DFT results

With HSE06 on r2SCAN geometries, we obtain for an In atom (bonded to 7 O; 3.97 Å from the defect) at an O vacancy holding one H (charge +1; as H on metal; the missing O was bonded to 3 In; nearest metals In at 1.6 Å, In at 2.2 Å, In at 2.4 Å, In at 3.1 Å and In at 3.8 Å) in amorphous In₂O₃ (remark: such values missed their lab check, which had only other elements; a learned potential made the glass; includes a lasting rearrangement of the glass) a C_Q(¹¹⁵In) of 234 MHz.
With ωB97M-V//ωB97X-D3(BJ), we obtain for the gas-phase dissociation Co(MeCp)(CO)2 → Co(CO)2 + MeCp (remark: not checked against measurements) a D_0 of 3.31 eV.
With B3LYP-D4/C-PCM, we obtain for the fifth transition state in the aqueous cleavage of the Si-N bond of Si(NH2)2F-NHSiH3 (a cluster model of silicon nitride) by HF2⁻ with NH4⁺ (3 further explicit waters, etchant at 1 mol/L, its parts already together, associative path; at this point: H transfer) a Si-N bond distance (bond to the leaving group) of 1.961 Å and an unsigned wavenumber of the imaginary mode of 942 cm^-1.
Calculations on HfCl4 adsorbed on a full inhibitor layer of 3-hexyne (bound by hexyne → C6H9* + ½ H2; 3.2 per nm²) on clean (0001) facet of Ru (1.57 nm² supercell, gas pressure 10 Pa) with transition-state theory on rev-vdW-DF2//r2SCAN+rVV10 (remark: not checked against measurements; with estimated vibrations) yield a log10(θ) at adsorption-desorption equilibrium for the intact molecule, 250 °C, reactions ignored of -9.7.
With harmonic transition-state theory on optB88-vdW//rev-vdW-DF2, we obtain for the surface reaction SiH₃N(C(CH₃)(NCH₃))(CH₃)(ads) → SiH₂N(C(CH₃)(NCH₃))(CH₃)(ads) + H(ads) on NiSi(111) (Ni/Si termination) (remark: the same calculation in rev-vdW-DF2 missed its lab check on barriers; the barrier may be too low, as DFT didn't follow the whole path; it probably has a faster way to split) a log10 k_f(200 °C) in s⁻¹ of 12.3, a log10 k_f(300 °C) in s⁻¹ of 12.5, a log10 k_f(400 °C) in s⁻¹ of 12.6, a log10 of the reverse reaction rate per site in s⁻¹ at unit coverages and 300 °C of 5.4 and a common logarithm of the reaction probability per molecule striking the surface from the gas at 300 °C of 0.0.
Calculations on B on Si's site next to interstitial Cu in α-quartz SiO2 (space group P3221) (charge +1, spin 1/2, about C1 symmetry, nucleus: Cu with 3 O at 1.84 to 2.00 Å and 1 B at 2.53 Å, part of the defect and with the most spin) with r2SCAN on HSE06 geometries (remark: not checked against measurements) yield a ⁶³Cu quadrupole coupling constant C_Q of 67.8 MHz.
With r²SCAN, we obtain for H_i in amorphous InGaZnO₄ generated with a cooling rate of 270 K/ps (q = -1, H attached to an O that binds Ga at 1.91 Å, In at 2.31 Å and In at 2.44 Å, with the second-nearest O 1.57 Å from H) (remark: a learned potential made the glass; this method's wavenumbers just missed their lab check) a harmonic ν(O-H) of 2752 cm^-1, an O–H bond distance of 1.016 Å and a q_Bader(H) of 0.62 e.
With rev-vdW-DF2, we obtain for an ordered monolayer of the phosphonic acid C2H7O3P (R-PO(OH)2 → RPO3H* + ½ H2, R = ethyl) on bare W(110) (4.72 molecules per nm², 1 per cell) a number of adsorbate–surface bonds averaged over the molecules of 3 per molecule and an average O–W bond length (molecule–surface) of 2.27 Å.
With r²SCAN, we obtain for a dangling-bond center on nitrogen bonded to two silicon atoms in the interfacial region of SiO₂ on Si₃N₄ (distance from interface 2 into the amorphous Si₃N₄: 6.6 Å) (remark: one site in one model; the glass itself may hold the carrier; the same calculation in HSE06 missed its lab check) a +1/0 CTL referenced to the VBM of amorphous Si₃N₄ of 0.24 eV and a 0/-1 CTL referenced to the VBM of amorphous Si₃N₄ of 0.95 eV.
Calculations on the initial uptake of tricarbonyl(trimethylenemethane)ruthenium after the inhibitor thiophene (100 Pa; a full layer wherever it stays) on clean (0001) surface of ruthenium in comparison with amorphous SiO₂ bearing 4.1 OH per square nanometer (precursor partial pressure 10 Pa) with transition-state theory on rev-vdW-DF2//r2SCAN+rVV10 (no better than guessing on published processes) (remark: this method missed its lab check on sticking probabilities; first steps on ideal surfaces, not a film's selectivity; one patch of a glass that a learned potential made; the limits are for a further step that takes 1 s or no time; the reference surface relaxed to a lower form; the slab has a lower form; this approach missed its lab check on selectivity; uptake on Ru(0001) may be too high) yield a lower bound on the orders of magnitude by which uptake is faster on Ru(0001) than on SiO₂ at 250 °C of 2.3, a lower bound on the orders of magnitude by which uptake is faster on Ru(0001) than on SiO₂ at 350 °C of 0.5, an orders of magnitude by which uptake on Ru(0001) is faster than on SiO₂ at 250 °C, upper limit of 4.7 and an orders of magnitude by which uptake on Ru(0001) is faster than on SiO₂ at 350 °C, upper limit of 6.1.
With RPBE ΔSCF on r2SCAN+rVV10 geometries, we obtain for a Si atom (in Cl5Si2; bonded to 3 Cl and Si) of reacted Si2Cl6 (split into Cl5Si2 (on Co) and Cl (on Co and Si)) on CoSi₂(111) (bare, Si-Co-Si termination) (adsorbate coverage of 0.91 per nm²) (remark: its lab check passed, but had no case like this; other products may be lower) a binding energy of the Si 2p3/2 photoemission line (zero at the Fermi level, calibrated using one measured line) of 101.59 eV and a Si 2p3/2 binding energy shift relative to the substrate peak of 2.09 eV.
With HSE06 (relaxed in HSE06), we obtain for the O-site Cl dopant in amorphous InGaZnO (In/Ga/Zn = 4/2/3) (at an O site with original In–O bond lengths of 2.05, 2.10 and 2.11 Å, E_F at the CBM, referenced to ½Cl₂ and ½O₂) (remark: a learned potential made the glass; not checked against measurements; one site in one model; includes a lasting rearrangement of the glass) a formation energy of the defect in the -1 charge state of 3.26 eV.
Calculations on bis(ethylcyclopentadienyl)ruthenium adsorbed on a full inhibitor layer of butylphosphonic acid (bound by BuPO3H2 → PC4H10O3* + ½ H2; 5.9 per nm²), less one molecule per cell, on clean (110) facet of Mo (in-plane cell area 1.54 nm²) with optB88-vdW//r2SCAN+rVV10 (remark: not checked against measurements; the reference layer relaxed to a lower form) yield a non-dissociative adsorption energy (negative if bound) of -0.86 eV.
Calculations on gaseous ScBr (name: scandium monobromide) with CCSD(T)//ωB97X-D3(BJ) (remark: not checked against measurements) yield a VDE of the anion of 1.44 eV.
With harmonic transition-state theory on optB88-vdW//rev-vdW-DF2, we obtain for *CH₃CNCH₂ → *CH₃CNCH + *H on the Al/Ir-terminated IrAl(110) facet (remark: the same calculation in rev-vdW-DF2 missed its lab check on barriers) a log10 k_f(200 °C) in s⁻¹ of 9.0, a log10 k_f(300 °C) in s⁻¹ of 9.9, a log10 k_f(400 °C) in s⁻¹ of 10.5 and a log10 of the reverse reaction rate per site in s⁻¹ at unit coverages and 300 °C of 4.3.
With r2SCAN+rVV10, we obtain for S-site I in free-standing 2H-MoS₂ single layer (remark: a lower bound, as the guest's own compounds aren't counted; not checked against measurements) a neutral-state formation energy at Mo-rich chemical potentials, with solid iodine as the I source of 0.97 eV and a neutral-state formation energy at S-rich chemical potentials, with solid iodine as the I source of 2.35 eV.
With HSE06 on r2SCAN+rVV10 geometries, we obtain for yttrium and tantalum co-doped ZrO₂, antipolar orthorhombic phase (Pbca), at 12.5% and 12.5% of cation sites, respectively (unstressed, disorder represented by a single Zr₂₄Y₄Ta₄O₆₄ quasirandom cell) (remark: not checked against measurements) a total energy relative to the ferroelectric orthorhombic phase (Pca21) of -5.1 meV per formula unit.
Calculations on Cr on Si's site in 4H-SiC (space group P63mc) (4H polytype, charge -1, spin 3/2, on the quasi-cubic site of Si, about Cs symmetry) with PBEsol on HSE06 geometries yield a total spin population on the C atoms of 0.12 electrons, a total spin population on the Cr atoms of 2.53 electrons and a total spin population on the Si atoms of 0.35 electrons.
Calculations on TiO₂ in the α-PbO₂ structure with 2 Ti replaced by Sc and 1 oxygen vacancy in a cell of 8 formula units (lowest-energy config. found, stress σ = 0) with HSE06 on r2SCAN+rVV10 geometries (remark: the same calculation in r2SCAN+rVV10 missed its lab check; the α-PbO2-type cell is partly reconstructed; these methods wrongly put other TiO2 phases below rutile; the α-PbO2-type cell's phonons weren't tested) yield a total energy referenced to the rutile polymorph of 33.5 meV per formula unit.
Calculations on gaseous Al(EtCp)Me2 (name: (ethylcyclopentadienyl)dimethylaluminium) with binary-encounter-Bethe (BEB) theory on Hartree-Fock orbitals with an ωB97M-V threshold (remark: not checked against measurements) yield an electron collisional ionisation rate coefficient in a Maxwellian plasma with kT_e = 2 eV of 8.8e-16 m³/s, an electron collisional ionisation rate coefficient in a Maxwellian plasma with kT_e = 3 eV of 5.9e-15 m³/s, an electron collisional ionisation rate coefficient in a Maxwellian plasma with kT_e = 5 eV of 3.5e-14 m³/s and an electron collisional ionisation rate coefficient in a Maxwellian plasma with kT_e = 10 eV of 1.7e-13 m³/s.
With r2SCAN+rVV10, we obtain for wurtzite GaN with Er on 8.33% of the cation sites (stress-free, one quasi-random Ga44Er4N48 cell) an average volume per cation of 23.50 Å^3, a ratio of lattice constants c/a of 1.614 and a mean u parameter of 0.3792.
With ωB97X-D3(BJ), we obtain for the gas-phase ligand exchange Ga(CH3)3 + BH3 → GaH(CH3)2 + BH2CH3 a reacting Ga-C bond length in reactant 1 of 1.97 Å, a Mayer's bond order for the reacting gallium-carbon bond in the first-listed reactant of 1.03, a Hirshfeld charge q_Ga in reactant 1 of 0.52 e, a separation between the B and H atoms of the second reactant's reacting bond of 1.20 Å, a MBO of the reacting B–H bond in reactant 2 of 0.98 and a Hirshfeld atomic charge q(B) in the second reactant of 0.18 e.
With HSE06-D3(BJ)//r2SCAN+rVV10, we obtain for the ligand transfer F* + SOCl2 → Cl* + SOFCl, which hands Cl to a top Hf atom (originally bonded to 5 F and 3 O) on fluorinated monoclinic HfO2(-111), with 18.3 F per nm² (1.31 nm² cell) (remark: r2SCAN+rVV10 missed its lab check on barriers; a higher saddle may lie on the way; other bonds change too; the barrier may be largely the molecule's release from another site; the starting site has a lower form; the surface is metastable, as it has a lower form) a ΔE‡ relative to the adsorbed state of 0.98 eV, an E_TS − E_separated reactants of 0.15 eV, a reverse reaction barrier with the products still adsorbed of 0.12 eV and a max_(i<j) (E_j − E_i) along the reaction path, including desorption of 1.08 eV.
With HSE, we obtain for Nᵢ migration in corundum (alumina) (path: the lowest for long-range travel, charge -3) (remark: not checked against measurements) a lowest eigenvalue of the saddle-point elastic dipole tensor relative to the orientation-averaged ground state (positive for lattice expansion) of -5.8 eV, an intermediate principal value of the saddle-point elastic dipole tensor relative to the orientation-averaged ground state (positive = expansive) of 2.6 eV and a max. principal value of the migration dipole tensor, transition state minus orientational average of the ground state (> 0 for expansion) of 11.5 eV.
Calculations on one O atom captured by the C monovacancy in Al1 C1 Ti2 (space group No. 194) (O adjacent to 6 Ti) with r2SCAN+rVV10 on rescaled r2SCAN geometries (remark: not checked against measurements) yield an E_b of interstitial O to the vacancy (no ZPE, E_b > 0 for attraction) of 3.01 eV and a trapping energy of interstitial oxygen at the vacancy (positive if trapping is favourable, including r2SCAN zero-point energy) of 3.00 eV.
With scalar-relativistic r2SCAN, we obtain for an isolated neutral Rb–Pd atom pair (lowest electronic state found, classical scattering, repulsive part of the potential, vs. center-of-mass energy) (remark: not checked against measurements) a momentum-transport cross section for collisions at 100 eV of 4.64 Å², a momentum-transport cross section for collisions at 300 eV of 3.03 Å², a momentum-transport cross section for collisions at 1000 eV of 1.72 Å² and a momentum-transport cross section for collisions at 3000 eV of 0.898 Å².
With dielectric-dependent range-separated hybrid r2SCAN, we obtain for W-site Pd in free-standing 2H-WSe₂ single layer (remark: a charge is only barely stable; such values missed their lab check) a (2−/−) defect level above the top of the valence band of 2.56 eV, a (2−/−) defect level below the bottom of the conduction band of 0.02 eV and a CTL (-1/-2) w.r.t. vacuum of -3.21 eV.
Calculations on a Cl atom (bonded to Si) of intact adsorbed SiHCl3 on Ir(111)-(2×2)-O (θ = 1/4, fcc sites) (adsorbate coverage of 0.98 per nm²) with r2SCAN ΔSCF on r2SCAN+rVV10 geometries (remark: its lab check passed, but had no case like this; partly dissociated, with a bond stretched by over 18%; at best metastable, as a reacted form is lower) yield a binding energy of the Cl 2p3/2 photoemission line (zero at the Fermi level, calibrated using one measured line) of 197.82 eV.
With rev-vdW-DF2, we obtain for thiophene adsorbed on bare Co(0001) (coverage 1.19 per nm², reacted: its S on 2 Co, 1 of its C on 3 Co, 3 of its C on 1 Co, rearranged, and in the adsorbate 1 S-C bond opened) (remark: the same calculation in r2SCAN+rVV10 missed its lab check; other products may be lower) a reaction energy for chemisorption from the gas, with reaction at the surface (negative = exothermic) of -2.58 eV.
With ωB97X-D3(BJ), we obtain for gaseous TiMe⁺ (triplet, cation of: methyltitanium) a zero-point vibrational energy (ZPVE) of 0.911 eV, a lowest harmonic vibrational frequency of 431 cm^-1 and a largest harmonic wavenumber of 3106 cm^-1.
With r2SCAN+rVV10, we obtain for the band of the antisymmetric Si-H stretch of SiH3 bonded to N (one mode per cell) at the reacting site after the step N-H* + SiH3(NiPr2) → N-SiH3* + HNiPr2 on (0001) surface of β-Si₃N₄ bearing 6.0 NH₂ and 6.0 NH per square nanometer (1.5 nm² per periodic cell) (remark: such values missed their lab check in r2SCAN+rVV10; the product may have lower forms) a harmonic wavenumber of 2156 cm^-1, a Morse-corrected vibrational frequency of 2078 cm^-1 and a harmonic wavenumber after deuteration (H → D) of 1553 cm^-1.
Calculations on a Be-site vacancy in α-beryllium oxide (in the q = -2 charge state) with r²SCAN (remark: such values missed their lab check, which had only other elements) yield an initial-state contribution to the Be 1s XPS binding-energy shift from the pristine crystal, averaged over 11 atoms 2.6 Å from the defect centre of -1.57 eV and a Be 1s binding energy shift relative to defect-free bulk in the initial-state approximation (single atom 2.7 Å from the defect centre) of -1.58 eV.